DFT results

- trigonal BaBiAsO₆ (P312): LDA (remark: without LO-TO splitting) ω_max(Γ) 652 cm-1